Computed values

orthorhombic Ag$_{2}$PbGeTe$_{4}$ in No. 40 by r2SCAN → theoretical band gap 0.82 eV
monoclinic Hf$_{2}$ZrTaSe$_{8}$ in No. 10, -0.5% [010] uniaxial strain by PBE+D3(BJ) → theoretical band gap 0.00 eV
hexagonal SnZnS$_{2}$ in No. 187 by PBE0@PBE → theoretical band gap 2.63 eV
tetragonal ordered Hf$_{0.75}$Zr$_{0.25}$O$_{2}$ in No. 111, (001) in-plane biaxial strain of -0.75% by HSE06@PBE → theoretical band gap 6.49 eV
Li2SrSiO4 in P3121, at 15 GPa by PBE → theoretical band gap 5.35 eV
tetragonal HfTaC$_{2}$ in No. 115, (100) in-plane biaxial strain of +2% by vdW-DF → theoretical band gap 0.00 eV
SnGeS2 in Cm by revPBE → theoretical band gap 0.34 eV
monoclinic SnCdGe$_{2}$N$_{4}$ in No. 8, at the lattice parameters of SnZnGe$_{2}$N$_{4}$ by PBE0@PBE → theoretical band gap 1.38 eV
ordered Mo$_{0.5}$W$_{0.5}$Se$_{2}$, 2D form by HSE06@PBE → theoretical band gap 2.11 eV
ScTaN2 in P63/mmc by PBEsol → theoretical band gap 0.00 eV
L1₂-ordered Pt$_{3}$Ag, (110) in-plane biaxial strain of +1% by PBEsol → theoretical band gap 0.00 eV
tetragonal ordered SnZr$_{0.5}$Ti$_{0.5}$O$_{3}$ in No. 99 by HSE06 → theoretical band gap 2.24 eV